At the r2SCAN level, ZrNb3Zn8 (P3m1) shows a V/N of 15.2 Å³/atom.
According to r2SCAN+U, LaCuFeO4(O2) (P1, no. 1) has a formation energy per atom of -1.62 eV per atom.
According to r2SCAN, Ca11AlAs9 (Iba2, no. 45) has a V/N of 24.7 Å³/atom.
At the r2SCAN+rVV10 level, TeBr2 (P1, no. 1) shows a Te 5s orbital occupancy per atom of 1.9, a DOS-weighted average of E − E_VBM over occupied Te 5s states of -11.10 eV, a Te 5p orbital occupancy per atom of 3.4, a Br 4p orbital occupancy per atom of 5.3 and a DOS-weighted average of E − E_VBM over occupied Br 4p states of -1.97 eV.
According to r2SCAN+rVV10, C3H12BiCl3N6S3 (Cc, no. 9) has a Bi 6s orbital occupancy per atom of 2.0, a DOS-weighted average of E − E_VBM over occupied Bi 6s states of -9.24 eV, a Bi 6p orbital occupancy per atom of 1.7, a DOS-weighted average of E − E_VBM over occupied Bi 6p states of -3.21 eV, a C 2p orbital occupancy per atom of 1.9 and a DOS-weighted average of E − E_VBM over occupied C 2p states of -6.15 eV.
According to r2SCAN+rVV10, SrRhPdBi2 (P2_1/m, no. 11) has a Sr 4d PDOS at E_F (states/eV/Sr atom) of 0.40, a Rh 4d PDOS at E_F (states/eV/Rh atom) of 0.75, a Pd 4d PDOS at E_F (states/eV/Pd atom) of 0.33, a Bi 6s PDOS at E_F (states/eV/Bi atom) of 0.066 and a Bi 6p PDOS at E_F (states/eV/Bi atom) of 0.53.
According to r2SCAN+rVV10, SnClF3 (R-3, no. 148) has a V/N of 18.9 Å³/atom.
At the r2SCAN+U+rVV10 level, Fr2WI6 (Fm-3m) shows an I NQCC (absolute value) of 715 MHz and a position of the highest-frequency peak in the iodine NQR spectrum of 213 MHz.